DFT results

PBE run on orthorhombic Ge2N2O (010) (Cmc2_1, orthorhombic), 8.7 Å thick film finished: ionization energy = 6.57 eV